First-principles data

Within GGA-PBEsol, BaMg2P2O8 (P-3) (-2% biaxial strain in the (0001) plane) (remark: doubtful) is found to have a harmonic mean of the directional hole effective masses of 4.792 m_e. Within r²SCAN, trigonal Be2CdMgS4 (P3m1, No. 156) is found to have an electron band mass of 0.35 m_e. Within r²SCAN, cubic Ba2CoO6P (Fm-3m, No. 225) (moments aligned ferromagnetically) is found to have a highest spin moment of any atom of 2.862 μB. Within r²SCAN, orthorhombic F7InKTl (Immm, No. 71) (ordered Imm2 structure with 100% unlike-atom pairs) is found to have an energy relative to the Amm2 ordering of -2.513 meV per atom.